Calculated properties

compound	symmetry	case	method	remark	change in the rigid work of separation per B atom (from the pure crystal's) [eV]	peak traction (in rigid separation) [GPa]	relative change in the peak traction (from the pure crystal's) [%]
TiN	Fm-3m	cleavage through a sheet of B on N sites in the (100) plane, 2.79 B per nm² or 1 per 4 primitive cells of the plane, neutral cell, cut between atomic planes 2.12 Å apart, with Ti and N outermost on both sides	r2SCAN	not checked against measurements	0.14	31.4	-1.9